Simulation summary

r2SCAN with a full core hole run on amorphous mixed oxide of indium, gallium and zinc in the atomic proportions 3:1:1, O atom (of those within 4 Å) whose 1s level changes most at an O vacancy (charge 0) (remark: such values missed their lab check; a learned potential made the glass; some sites may ionize in a larger cell; some sites aren't minima in HSE06; some sites include a lasting rearrangement of the glass) finished: mean change in the O K-edge absorption threshold of each atom on introducing the defect, over the 6 O atoms bonded to 3 In = -0.47 eV, O K-edge onset shift relative to the same atom without the defect, averaged over the 4 sites bonded to 3 In and 1 Ga = -0.29 eV, shift of the O K-edge absorption onset relative to the same atom without the defect, mean over the 3 sites bonded to 1 In, 1 Ga and 2 Zn = -0.39 eV, mean O K-edge XAS centroid shift over 31 sites, relative to the same atom in the defect-free structure = -0.07 eV, defect-induced shift of the O K-edge XAS centroid for the same atom (lowest of 31 sites) = -0.64 eV, ΔE_centroid (O K-edge XAS, same atom with defect minus without, max over 31 sites) = 0.29 eV
r2SCAN with half a core hole run on amorphous InGaZnO4 of low density (4.75 g/cm³), O atom (of a hydroxyl; neighbours Ga at 1.87 Å (which has 4 O), Ga at 1.90 Å (4 O); H at 1.000 Å; 1.0 Å from the defect) at interstitial H (charge +1; as a hydroxyl; nearest metals Ga at 2.5 Å, Ga at 2.5 Å, Zn at 2.6 Å, In at 2.9 Å and In at 3.2 Å) (remark: such values missed their lab check; a learned potential made the glass; the structure isn't a minimum in HSE06) finished: O K-edge NEXAFS onset shift referenced to the same atom without the defect = 2.64 eV, O K-edge XAS centroid shift vs. the same atom in the defect-free structure = 1.72 eV
r2SCAN with half a core hole run on amorphous mixed oxide of indium, gallium and zinc in the atomic proportions 2:1:2, O atom (neighbours Ga at 1.87 Å (which has 4 O), In at 2.08 Å (5 O), In at 2.19 Å (6 O); 3.76 Å from the defect) at an O vacancy (charge 0; the missing O was bonded to 2 In, 1 Ga and 1 Zn; nearest metals Zn at 1.5 Å, Ga at 1.6 Å, In at 2.7 Å, In at 2.7 Å and Zn at 3.2 Å) (remark: such values missed their lab check; a learned potential made the glass) finished: O K-edge NEXAFS onset shift referenced to the same atom without the defect = -0.27 eV, O K-edge XAS centroid shift vs. the same atom in the defect-free structure = 0.07 eV
r2SCAN with half a core hole run on amorphous Ga-Zn oxide (Ga:Zn = 1:5), O atom (of a hydroxyl; neighbours Zn at 1.97 Å (which has 4 O), Zn at 2.04 Å (4 O), Zn at 2.12 Å (5 O); H at 0.987 Å; 0.99 Å from the defect) at interstitial H (charge +1; as a hydroxyl; nearest metals Zn at 2.4 Å, Zn at 2.4 Å, Zn at 2.5 Å, Zn at 2.5 Å and Zn at 2.7 Å) (remark: such values missed their lab check; a learned potential made the glass) finished: O K-edge NEXAFS onset shift referenced to the same atom without the defect = 2.02 eV, O K-edge XAS centroid shift vs. the same atom in the defect-free structure = 1.07 eV
LAK with a full core hole on r2SCAN geometries run on amorphous In-Zn oxide (In:Zn = 2:1), O atom (neighbours In at 2.03 Å (which has 4 O), In at 2.05 Å (4 O), In at 2.17 Å (6 O); 2.59 Å from the defect) at an O vacancy (charge +2; the missing O was bonded to 4 In; nearest metals In at 2.4 Å, In at 2.5 Å, In at 2.5 Å, In at 2.7 Å and Zn at 3.5 Å) (remark: such values missed their lab check; a learned potential made the glass) finished: O K-edge NEXAFS onset shift referenced to the same atom without the defect = -0.36 eV, O K-edge XAS centroid shift vs. the same atom in the defect-free structure = -0.15 eV
r2SCAN with a full core hole run on amorphous gallium zinc oxide with an atomic Ga:Zn ratio of 2:1, O atom (of a hydroxyl; neighbours Ga at 1.94 Å (which has 5 O), Ga at 2.01 Å (5 O); H at 0.983 Å; 0.98 Å from the defect) at interstitial H (charge +1; as a hydroxyl; nearest metals Ga at 2.4 Å, Ga at 2.5 Å, Zn at 2.8 Å, Zn at 2.9 Å and Zn at 3.3 Å) (remark: such values missed their lab check; a learned potential made the glass; includes a lasting rearrangement of the glass) finished: O K-edge NEXAFS onset shift referenced to the same atom without the defect = 1.96 eV, O K-edge XAS centroid shift vs. the same atom in the defect-free structure = 0.90 eV
r2SCAN with a full core hole run on amorphous indium gallium oxide with an atomic In:Ga ratio of 3:1, O atom (neighbours Ga at 1.96 Å (which has 4 O), Ga at 1.97 Å (4 O), In at 2.17 Å (4 O); 2.24 Å from the defect) at an O vacancy (charge +2; the missing O was bonded to 3 In and 1 Ga; nearest metals Ga at 2.0 Å, In at 2.3 Å, In at 2.7 Å, In at 2.8 Å and In at 3.1 Å) (remark: such values missed their lab check; a learned potential made the glass) finished: O K-edge NEXAFS onset shift referenced to the same atom without the defect = 0.37 eV, O K-edge XAS centroid shift vs. the same atom in the defect-free structure = 0.11 eV
r2SCAN with half a core hole run on amorphous mixed oxide of indium, gallium and zinc in the atomic proportions 3:2:1, O atom (neighbours Zn at 1.95 Å (which has 5 O), In at 2.02 Å (5 O), In at 2.34 Å (6 O); 1.89 Å from the defect) at an O vacancy (charge +2; the missing O was bonded to 3 In and 1 Ga; nearest metals In at 2.1 Å, In at 2.5 Å, In at 2.5 Å, Ga at 2.8 Å and Ga at 3.7 Å) (remark: such values missed their lab check; a learned potential made the glass) finished: O K-edge NEXAFS onset shift referenced to the same atom without the defect = -1.76 eV, O K-edge XAS centroid shift vs. the same atom in the defect-free structure = -0.87 eV